Calculated properties

* hcp La: PBEsol electronic density of states near the Fermi level (within about 0.2 eV) 1.850 states/eV per atom, ħω_p (directional average) 5.277 eV, in-plane Drude plasma frequency 5.101 eV, Drude ħω_p (c-axis component) 5.612 eV, direction-averaged ρλ 8.375 10⁻¹⁶ Ω m², ρ_0λ within the basal plane 9.016 10⁻¹⁶ Ω m²